Calculated properties

beta-silicon nitride, C-for-Si substitution (C_Si), charge -3, spin 1/2, about C1 symmetry, nucleus: Si with 4 N at 1.72 to 1.77 Å, 2.92 Å from the atom with the most spin / PBEsol on HSE06 geometries (remark: this charge is never the stable one) / net spin on the atom (in its Voronoi cell) 0.017 electrons
ordered Hf0.5Zr0.5O2 (space group Pc), Ge-for-Hf substitution (Ge_Hf), polar orthorhombic phase, Hf and Zr in alternate (001) planes, charge -1, spin 1/2, about C1 symmetry, nucleus: Zr with 7 O at 2.06 to 2.29 Å, 3.45 Å from the atom with the most spin / DD-PBE0 on HSE06 geometries (remark: this charge is never the stable one) / net spin on the atom (in its Voronoi cell) 0.004 electrons
silicon, B–Au complex (B_Si–Au_Si), charge +1, spin 1/2, about C3v symmetry, nucleus: Si with 1 B at 2.06 Å and 3 Si at 2.38 to 2.39 Å, 2.06 Å from the atom with the most spin, mean of 3 alike / PBEsol on HSE06 geometries (remark: sensitive to the k-mesh) / net spin on the atom (in its Voronoi cell) 0.018 electrons
m-hafnium oxide, vacancy–F complex (v_O–F_O), charge -2, spin 1/2, on the O site with 4 Hf at a mean 2.20 Å and the O site with 3 Hf at a mean 2.08 Å, about C1 symmetry, nucleus: Hf with 7 O at 2.06 to 2.23 Å, 3.95 Å from the atom with the most spin / PBEsol on HSE06 geometries / net spin on the atom (in its Voronoi cell) 0.028 electrons
4H-SiC (space group P63mc), As on Si's site next to O on C's site, 4H polytype, charge +2, spin 1/2, on the hexagonal site of C and the quasi-cubic site of Si, about Cs symmetry, nucleus: C with 3 Si at 1.89 to 1.90 Å and 1 As at 1.90 Å, 1.9 Å from the atom with the most spin / r2SCAN on HSE06 geometries / net spin on the atom (in its Voronoi cell) 0.078 electrons
monoclinic zirconia (space group P2_1/c), Fe-for-Zr substitution (Fe_Zr), charge +2, spin 3, about C1 symmetry, nucleus: Fe with 6 O at 1.80 to 2.21 Å, part of the defect and with the most spin / PBEsol on HSE06 geometries (remark: not a gapped ground state in this method) / net spin on the atom (in its Voronoi cell) 3.199 electrons
α-quartz SiO2 (space group P3221), F on O's site next to interstitial H, charge +1, spin 1/2, about C1 symmetry, nucleus: Si with 3 O at 1.57 to 1.59 Å and 1 F at 1.79 Å, 1.98 Å from the atom with the most spin / DD-PBE0 on HSE06 geometries (remark: this charge is never the stable one) / net spin on the atom (in its Voronoi cell) 0.014 electrons
gallium arsenide, H interstitial (H_i), charge 0, spin 1/2, about C3v symmetry, nucleus: Ga with 4 As at 2.43 to 2.46 Å, 6.8 Å from the atom with the most spin, mean of 3 alike / DD-PBE0 on HSE06 geometries (remark: this charge is never the stable one) / net spin on the atom (in its Voronoi cell) 0.013 electrons
IGZO (space group P2/m), vacancy–Hf complex (v_Zn–Hf_In), Ga and Zn ordered in rows, charge 0, spin 1/2, on the In site with 6 O at a mean 2.19 Å, about C1 symmetry, nucleus: In with 6 O at 2.11 to 2.24 Å, 4.75 Å from the atom with the most spin / HSE06 (remark: this charge is never the stable one) / net spin on the atom (in its Voronoi cell) 0.000 electrons
zinc-blende Si0.5Ge0.5, vacancy–C complex (v_Si–C_Si), an ordered alloy, charge +1, spin 1/2, about Cs symmetry, nucleus: Ge with 3 Si at 2.40 to 2.43 Å, 4.16 Å from the atom with the most spin / HSE06 (remark: sensitive to the k-mesh) / net spin on the atom (in its Voronoi cell) 0.197 electrons / net s spin on the atom (in its PAW sphere) 0.022 electrons / net p spin on the atom (in its PAW sphere) 0.090 electrons
zinc oxide, Ag-for-Zn substitution (Ag_Zn), charge +1, spin 1, about Cs symmetry, nucleus: Ag with 4 O at 2.08 to 2.13 Å, part of the defect and with the most spin / DD-PBE0 on HSE06 geometries / net spin on the atom (in its Voronoi cell) 0.603 electrons
indium phosphide, O-for-P substitution (O_P), charge 0, spin 1/2, about Td symmetry, nucleus: P with 4 In at 2.56 Å, 10.22 Å from the atom with the most spin, mean of 4 alike / r2SCAN on HSE06 geometries / net spin on the atom (in its Voronoi cell) 0.001 electrons